Simulation summary

| crystal | symmetry | method | shear modulus [GPa] | modulus of elasticity [GPa] | expt. |
|---|---|---|---|---|---|
| Bi2O3 | P-421c | r²SCAN | 30 | 70 | Bi2O3 (β (tetragonal)): Young's modulus 90 GPa (490 nm film on fused quartz, (021) oriented, nanoindentation) |